DFT results

Q: What does MACE-MPA-0 (machine-learned potential) give for RuCo2Si6 [P-3m1, no. 164] (uniaxial [0001] strain of -3%)?
A: The energy relative to the unstrained cell is 5.712 meV/atom and the uniaxial stress, positive in tension is -4.636 GPa.